Within HSE06 hybrid DFT, C on N's site next to a vacancy of B in BN (F-43m) (charge -1, spin 1/2, about Cs symmetry, nucleus: N with 3 B at 1.48 to 1.50 Å, 2.76 Å from the atom with the most spin) is found to have an isotropic ¹⁴N hyperfine coupling a of -12.7 MHz, an axial ¹⁴N hyperfine coupling b (A∥ = a + 2b) of -2.86 MHz, a quadrupole coupling eQVzz/h of ¹⁴N of -2.48 MHz, a field-gradient asymmetry η of 0.09, a net spin on the atom (in its Voronoi cell) of -0.046 electrons and a net s spin on the atom (in its PAW sphere) of -0.005 electrons.

Within rev-vdW-DF2, adsorbed Zn(C2H5)2 on W(110) (remark: this method missed its lab check on binding energies; some starts fell apart, so it may be short-lived) is found to have a harmonic free energy of adsorption at 10 Pa (200 °C) of -0.53 eV, a harmonic free energy of adsorption at 10 Pa (300 °C) of -0.27 eV and a harmonic free energy of adsorption at 10 Pa (400 °C) of -0.01 eV.

Within r2SCAN meta-GGA, Bi on a lattice site adjacent to C on a lattice site in diamond-cubic Ge (Fd-3m, No. 227) (total magnetic moment 0 μB for q = +1 and 1 μB for q = 0) (remark: this method missed its lab check) is found to have a transition level above valence band (+1/0) of 0.21 eV and a transition level below conduction band (+1/0) of 0.23 eV.

Ca substituting for Hf in m-HfO2 (charge state -2) was studied in PBEsol (partly with r2SCAN force constants) + T-matrix (remark: not checked against measurements; the defect's scattering is probably a little low; a charged defect's resonance can depend on the cell's size; the host's anharmonic force constants fit less well than usual), where its lowest resonant phonon-scattering frequency (sharp or broad, from the scattering phase shifts) equals 4.5 THz.

an O vacancy with added NH near the a-La2O3/a-SiO2 interface (0.5 Å from interface 1 on the amorphous La2O3 side) was studied in r2SCAN meta-GGA (remark: one site in one model; not checked against measurements), where its binding energy (positive if bound) relative to a free NH radical (charge +1 before and after) equals 4.99 eV, its binding energy (positive if bound) relative to a free NH radical (charge 0 before and after) equals 6.18 eV and its binding energy (positive if bound) relative to a free NH radical (Fermi level at mid-gap of amorphous La2O3) equals 6.18 eV.

a Ga dangling bond (backed by three As) near the interface of HfO2 on GaAs(110) (1.0 Å into the GaAs from interface 1, the upper (110) face of GaAs against HfO2, total charge +1, reaction: Ga-H + H on an anion → bare Ga + H2) was studied in r2SCAN + transition-state theory with a kT/h prefactor (remark: one path at one site in one model; not checked against measurements), where its log10 of the zero-point-corrected reverse rate per second (at 125 °C) equals 9.6 and its log10 of the zero-point-corrected reverse rate per second (at 400 °C) equals 11.2.

CF2C(O)CHC(CF)O adsorbed on Al/Cu-terminated θ-CuAl2(101) was studied in optB88-vdW//rev-vdW-DF2 (remark: the same calculation in rev-vdW-DF2 missed its lab check), where its formation energy (against H2O(g), CH4(g), HF(g) and H2(g)) equals 7.67 eV.

A Zr atom (in C9H17N2O3Zr; bonded to 2 N and 5 C, and to 2 O of the surface) of the adsorbed product of the step O-Zr(C5H5)(NMe2)2* + O3 → O-Zr(C5H5)(NMe2)(NMeCH2-OOOH)* (earlier: ZrCp(NMe2)3 binds at O-H and loses NMe2 as HNMe2) on hydroxylated m-ZrO2(-111) slab with 4.5 bridge-bonded OH per nm² of surface (areal coverage of 0.75 per square nanometer) was studied in PBEsol ΔSCF on r2SCAN+rVV10 geometries (remark: its lab check passed, but had no case like this; the product may have lower forms; less sure for a transition metal in a compound), where its core-level Zr 3d5/2 binding-energy shift (relative to the substrate's own line) equals -0.30 eV.

The Se–vacancy pair moving on the Si sublattice in 3C-SiC (F-43m, No. 216) (path: the lowest for long-range travel, charge +1) was studied in DD-r2SCAN (remark: not checked against measurements), where its migration barrier equals 6.36 eV, its migration volume (positive if pressure raises the barrier) equals 10.8 Å³, its slope of the migration barrier with tensile biaxial strain in the (001) plane (minimum over orientations) equals -308 meV/%, its slope of the migration barrier with tensile biaxial strain in the (001) plane (maximum over orientations) equals -79 meV/%, its slope of the migration barrier with tensile strain under uniaxial stress along [110] (minimum over orientations) equals -167 meV/% and its slope of the migration barrier with tensile strain under uniaxial stress along [110] (maximum over orientations) equals 25 meV/%.

Within ωB97M-V//r2SCAN+rVV10, the ligand transfer O* + Hacnac → O-H* + acnac* (acnac = 4-iminopent-2-en-2-olate), which hands acnac to a top Si atom (originally bonded to 4 O) on a-SiO2, 1.4 free OH per square nanometre (cell area 1.45 nm²) (remark: not checked against measurements; a higher saddle may lie on the way; another Si also takes a fifth neighbour, which the equation doesn't show; one patch of a glass that a learned potential made; the barrier may be largely the molecule's release from another site; the site is in a strained three-membered ring; the surface is metastable, as it has a lower form) is found to have an activation barrier (from the adsorbed state) of 2.11 eV, a transition-state energy (relative to the separated reactants) of -0.23 eV and a reverse barrier of 0.97 eV.

Within r2SCAN meta-GGA, O substituting for S adjacent to a H interstitial in 2H-MoS2 (P63/mmc, No. 194) (2H polytype, at the measured lattice, charge 0, Cs symmetry, local vibrational mode: the 3rd highest of 4, a bend or wag of H across its bond to O) is found to have a harmonic wavenumber of 666 cm-1, a harmonic wavenumber (D in place of the defect's H) of 515 cm-1 and a harmonic wavenumber (¹⁸O in place of ¹⁶O at the defect's O) of 660 cm-1.

C substituting for O adjacent to Sn substituting for Ga in β-Ga2O3 (charge -1, on the O site with 4 Ga at 1.87 to 2.07 Å and the Ga site with 6 O at 1.94 to 2.07 Å, atom: Sn with 1 C at 2.06 Å and 5 O at 2.06 to 2.21 Å, part of the defect) was studied in r2SCAN meta-GGA, where its Bader charge of Sn (ground state) equals 2.30 e.

Sn substituting for P in 3C-GaP (total magnetic moment 1 μB for q = 0 and 0 μB for q = -1) was studied in r2SCAN meta-GGA, where its mass-weighted displacement ΔQ between the charge states (0/-1) equals 1.68 amu^½ Å and its largest displacement of an atom between the charge states (0/-1) equals 0.09 Å.

Within PBEsol ΔSCF on r2SCAN geometries, Mg substituting for Al adjacent to an Al vacancy defect in rhombohedral LaAlO3 (charge -2, atom: O with 1 O at 1.49 Å and 3 La at 2.32 to 3.21 Å, 1.6 Å from the defect) (remark: such values missed their lab check) is found to have a core-level O 1s binding-energy shift (relative to the perfect crystal) of 1.43 eV.

Within PBE0-D3(BJ) on r2SCAN+rVV10 geometries, the reaction Y-O + NH3 → Y-NH2 + H-O of one molecule with one Y-O bond in Y2O3 with an amorphous structure (reacting bond 2.33 Å, picked for a low product, attacked Y CN(O) = 7, leaving O CN(Y) = 4, angles to the bond 103°/132°/139°) (remark: a learned potential made the glass) is found to have a calculated gap of the cell at Γ (before the molecule comes) of 6.05 eV, a calculated gap of the cell at Γ (with the molecule beside it, before it reacts) of 5.97 eV, a calculated gap of the cell at Γ (at the transition state) of 5.92 eV and a calculated gap of the cell at Γ (in the product) of 6.04 eV.

A Hf atom (bonded to 5 O at 1.90 to 2.12 Å; 2.2 Å from the defect's centre; 5.2 Å into the amorphous HfO2 from the interface) at an O vacancy (charge +2; 3.2 Å into the amorphous HfO2 from the interface) in a stack of amorphous HfO2 on monolayer WS2 was studied in r2SCAN ΔSCF on HSE06+D3(BJ) geometries (remark: atoms' shifts narrowly missed their lab check; one small model of the interface; the frozen core made Hf's shifts 21% too large in test molecules), where its core-level Hf 4f binding-energy shift (relative to the mean line inside the amorphous HfO2 without the defect) equals 0.66 eV.

Within rev-vdW-DF2, the band of the Si-Cl stretch of Cl bonded to Si (mixed with the motion of the slab's own bonds; 3 modes per cell) at the reacting site after the step SiH2Cl2(g) → SiH2Cl* + Cl* (at two bonded surface atoms (bare Si and bare Si)) on otherwise H-covered Si(110) (1.3 nm² cell) (remark: the product may have lower forms) is found to have a harmonic wavenumber (intensity-weighted mean) of 512 cm-1.

An O atom (bonded to 2 In and 2 Ga; 2.71 Å from the defect) at interstitial H (charge -1; as H on metal; nearest metals Zn at 1.6 Å, Ga at 1.8 Å, Ga at 2.6 Å, Ga at 3.2 Å and In at 3.2 Å) in amorphous 1:2:1 indium-gallium-zinc oxide was studied in r2SCAN meta-GGA (remark: such values missed their lab check; a learned potential made the glass; usually not the lowest form at this charge; includes a lasting rearrangement of the glass; the sign means little, as η is near 1), where its quadrupole coupling C_Q of ¹⁷O equals -3.79 MHz and its field-gradient asymmetry η equals 0.99.

Within r2SCAN+rVV10, a vacuum-separated ZrO2 (010) slab containing 6 cation planes and constructed from the non-centrosymmetric orthorhombic structure (space group Pca2_1) (polar axis c, 2×1 cell, bare, doped with 1 La for Zr and 1 interstitial H per 54 Å² cell, dopants in the middle layers) (remark: not checked against measurements; the doped film is only metastable; the k-mesh can miss a band edge) is found to have an ionisation energy (face with the higher vacuum level) of 8.03 eV, an ionisation energy (face with the lower vacuum level) of 7.47 eV, an electron affinity (face with the higher vacuum level) of 4.37 eV, an electron affinity (face with the lower vacuum level) of 3.81 eV and a calculated band gap (counting any surface states) of 3.66 eV.

gallium-doped Hf0.5Zr0.5O2, antipolar orthorhombic phase (Pbca), 12.5% of cation sites doped, 3.12% of oxygen sites vacant as compensation (in-plane cell vectors of the polar phase's (111) plane scaled by 0% biaxial strain, own orientation of lowest energy, one special quasi-random Hf14Zr14Ga4O62 cell) was studied in DFT-LDA (remark: not checked against measurements), where its energy relative to the polar Pca21 film equals 16.8 meV per formula unit.

Within HSE06 on r2SCAN geometries, an O atom (bonded to 1 Ga and 2 Zn; 2.41 Å from the defect) at interstitial H (charge -1; as H on metal; nearest metals Zn at 1.6 Å, Zn at 1.7 Å, Zn at 2.8 Å, Ga at 3.0 Å and Zn at 3.1 Å) in amorphous Ga-Zn oxide (Ga:Zn = 2:1) (remark: such values missed their lab check; a learned potential made the glass; usually not the lowest form at this charge) is found to have a quadrupole coupling C_Q of ¹⁷O of 6.15 MHz.

Within HSE06 on r2SCAN geometries, an O atom (of a hydroxyl; neighbours In at 2.17 Å (which has 5 O), Zn at 2.25 Å (5 O), In at 2.37 Å (5 O); H at 0.973 Å; 0.97 Å from the defect) at an O vacancy holding two H (charge +2; as one H on metal and a hydroxyl; the missing O was bonded to 1 In and 2 Zn; nearest metals Zn at 1.9 Å, Zn at 2.0 Å, In at 2.2 Å, Zn at 2.7 Å and Zn at 3.1 Å) in amorphous 5:1:6 indium-gallium-zinc oxide (remark: such values missed their lab check; a learned potential made the glass; the sign means little, as η is near 1) is found to have a quadrupole coupling C_Q of ¹⁷O of -6.09 MHz and a field-gradient asymmetry η of 0.97.

the aqueous [WOF4(OH)]⁻,H⁺/[WOF4(H2O)]⁻ couple (one e⁻) was studied in ωB97M-V/C-PCM//B3LYP-D4 with no outer waters (remark: the same calculation in ωB97M-V/SMD missed its lab check), where its standard reduction potential vs SHE equals -0.26 V.

Within HSE06 on r2SCAN geometries, an O atom (bonded to 2 Ga and 1 Zn; 2.53 Å from the defect) at interstitial H (charge +1; as a hydroxyl; nearest metals Zn at 2.3 Å, Ga at 2.3 Å, Zn at 2.4 Å, Ga at 2.6 Å and Ga at 2.6 Å) in amorphous gallium zinc oxide with an atomic Ga:Zn ratio of 1:1 (remark: such values missed their lab check; a learned potential made the glass) is found to have a quadrupole coupling C_Q of ¹⁷O of 6.14 MHz.